CoAl (Pm-3m), in tension along [100], other stresses relaxed by RPBE (remark: the same calculation in r2SCAN missed its lab check; in r2SCAN an instability sets in before the peak) -> tensile σ_ideal (first true-stress peak) 39.8 GPa
orthorhombic P (Cmce, no. 64), black-phosphorus-type structure, axes a < c < b, in tension along [100], other stresses relaxed by HSE06 on r²SCAN+rVV10 geometries (remark: the same calculation in r2SCAN+rVV10 missed its lab check; in r2SCAN+rVV10 an instability sets in before the peak) -> ideal strength in tension, estimated at the strain where the r2SCAN+rVV10 stress peaks 23.7 GPa
cubic BP (F-43m, no. 216), in tension along [100], other stresses relaxed by HSE06 on r²SCAN geometries (remark: the same calculation in r2SCAN missed its lab check; in r2SCAN an instability sets in before the peak) -> ideal tensile strength (ITS) estimate at the critical strain from r2SCAN 80.3 GPa
Cu (Fm-3m), ordered alloy with Ti on 1 of 16 Cu sites, neutral Cu15Ti cell of symmetry Im-3m, in tension along [110], other stresses relaxed by PBEsol (remark: not checked against measurements; earlier instabilities weren't tested) -> tensile σ_ideal (first true-stress peak) 4.78 GPa, engineering tensile strain at peak stress 7.0 %, change in ideal tensile strength relative to the pure host -15.8 %
Σ3 symmetric tilt grain boundary with (111) boundary plane and [1-10] tilt axis in CsCl-type RuAl, pulled along its normal at 0 K with the lateral lattice held, 28-site bicrystal 4.2 Å across at its narrowest with boundaries 12 Å apart, 450 eV cutoff by PBEsol (remark: not checked against measurements; usually a few % past an instability) -> ideal tensile strength σ_max (peak normal stress) 29.6 GPa
Ru (P63/mmc, no. 194), ordered alloy formed by replacing 1 out of every 16 Ru atoms with Ag, neutral Ru15Ag cell of symmetry P-6m2, in tension along [0001], other stresses relaxed by r2SCAN (remark: not checked against measurements; run without spin, though a magnetic state lies lower at the highest stress; earlier instabilities weren't tested; the pure host has one before its peak) -> tensile σ_ideal (first true-stress peak) 31.6 GPa, engineering tensile strain at peak stress 15 %, change in ideal tensile strength relative to the pure host -30.6 %
(112)[1-10] symmetric tilt grain boundary in C11b MoSi2, pulled along its normal at 0 K with the lateral lattice held, 42-site bicrystal 4.5 Å across at its narrowest with boundaries 14 Å apart, 450 eV cutoff by PBEsol (remark: not checked against measurements; usually a few % past an instability) -> ideal tensile strength σ_max (peak normal stress) 27.0 GPa
cubic GaSb (F-43m, no. 216), in tension along [100], other stresses relaxed by RPBE (remark: the same calculation in r2SCAN missed its lab check) -> tensile σ_ideal (first true-stress peak) 10.1 GPa